CaPbF6 (R-3) was studied in r2SCAN (remark: doubtful: two programs disagree under PBEsol), where its lowest optical phonon at the zone centre (negative if imaginary) equals -41.35 cm⁻¹.
V2SnBaO8 (P-3m1, no. 164) was studied in BEEF-vdW, where its lowest optical phonon at the zone centre (negative if imaginary) equals -55.84 cm⁻¹.
Within PBEsol, ordered Ga0.25Al0.75N (P-4m2, no. 115) ((100) in-plane biaxial strain of +1%) is found to have a lowest optical phonon at the zone centre (negative if imaginary) of 179.7 cm⁻¹, a mean lattice thermal conductivity at 300 K of 105.3 W/(m K), a lattice thermal conductivity across the c axis at 300 K of 126.7 W/(m K), a lattice thermal conductivity along the c axis at 300 K of 62.69 W/(m K) and a mean lattice thermal conductivity at 300 K with a single isotope of each element of 108.8 W/(m K).
Within PBEsol, Cd4ZnSeTe4 (I-4m2) (-0.75% biaxial strain in the (001) plane) (remark: without LO-TO splitting) is found to have a highest zone-center phonon frequency of 185 cm⁻¹.
Nb2H (C222, no. 21) was studied in LDA, where its formation energy equals -0.25 eV per atom.
Al3GaN3P (Amm2, no. 38) was studied in HISS, where its longitudinal speed of sound in a polycrystal equals 9.006 km/s, its transverse speed of sound in a polycrystal equals 5.160 km/s and its elastic Debye temperature equals 734.2 K.
AlYSi2 (P-3m1, no. 164) was studied in PBEsol, where its bulk modulus equals 87 GPa.
Ca2LaTaO6 (R-3) was studied in r2SCAN (remark: without LO-TO splitting), where its highest zone-center phonon frequency equals 764 cm⁻¹.
BaPb3SbSe2Br (Immm) was studied in PET-OMAD-S (machine-learned potential), where its highest zone-centre vibration of the computed cell equals 159.0 cm⁻¹.
Within r2SCAN, PbSi4C (Imm2, no. 44) (-2.4% axial strain in the [010] direction) (remark: doubtful: the k-mesh, or the interpolation on it, may be too coarse) is found to have a lattice constant a of 3.473 Å, a lattice constant c of 17.32 Å, a shortest distance from C to its first shell of neighbours of 1.965 Å and a longest distance from C to its first shell of neighbours of 1.965 Å.
Within AM05, Zn2BeS3 (Imm2, no. 44) is found to have a hole mass (harmonic mean over directions) of 0.463 m_e.
Within LDA, Al3CuWNb (R3m, no. 160) is found to have a formation energy of -0.28 eV per atom.
Within MACE-MPA-0 (machine-learned potential), TaLaSbO (P4/nmm, no. 129) is found to have an elastic constant C44 of 63.73 GPa, a Poisson's ratio (Hill average) of 0.304, a longitudinal speed of sound in a polycrystal of 4.313 km/s, a transverse speed of sound in a polycrystal of 2.287 km/s and an elastic Debye temperature of 275.4 K.
Ta2WSiC4 (P3m1) (-1.6% biaxial strain in the (0001) plane) was studied in MACE-MPA-0 (machine-learned potential), where its volume equals 12.6 Å³ per atom.
Within PBEsol+D3(BJ), BeAlSiP3 (Cc) (remark: doubtful: it includes the strain energy of another functional's geometry) is found to have a formation energy of -0.38 eV per atom.
Within PBEsol, B3P2Sb (Imm2, no. 44) (+1.2% axial strain in the [100] direction) is found to have an energy relative to the unstrained cell of 1.790 meV/atom and a uniaxial stress, positive in tension of 3.583 GPa.